At the r2SCAN+rVV10 level, tetragonal (P42/nmc) HfO2 with Si on 3.12% of the cation sites and uncompensated vacancies on 3.12% of the O sites (stress-free, one quasi-random Hf31SiO62 cell) (remark: not checked against measurements) shows a shortest lattice parameter of the pseudocubic cell of 5.034 Å, a length of the middle pseudocubic axis of 5.036 Å and a long-axis lattice parameter of the pseudocubic cell of 5.151 Å.
According to transition-state theory on r2SCAN+rVV10, the reaction [C5H4N]* + Mo(NtBu)2(NMe2)2 → NMe2* + [C5H4N]Mo(NtBu)2(NMe2)* (Mo(NtBu)2(NMe2)2 = bis(tert-butylimido)bis(dimethylamido)molybdenum) at a full inhibitor layer of pyridine (bound by pyridine → C5H4N* + ½ H2; 4.6 per nm²), less one molecule per cell, on bare Mo(110) (1.54 nm² cell, gas at 10 Pa) (remark: not checked against measurements; from a constrained structure, not a true saddle; its electronic state is in doubt; with estimated vibrations) has a lg(A/s⁻¹) for the forward reaction of the adsorbed reactant, T = 250 °C of 9.5 and a log10 of the rate constant from the adsorbed state in s⁻¹ at 250 °C of -6.4.